Calculated properties

Within DFT (LDA), an ultrathin sheet of Bi2SbGaTe6 (Cm, no. 8) (layer count 2) is found to have a theoretical minimum vertical band gap of 0.459 eV.

Within HSE06@PBE, Zn2SSe (R3m, no. 160) is found to have a theoretical minimum vertical band gap of 2.371 eV.

A (1 0 0) slab of In3Ga2As5 (Imm2, no. 44) (6.3-Å-thick slab) was studied in PBE0, where its theoretical minimum vertical band gap equals 1.828 eV.

Li2Zn2PAs (R3m) was studied in DFT-r2SCAN, where its theoretical minimum vertical band gap equals 1.429 eV.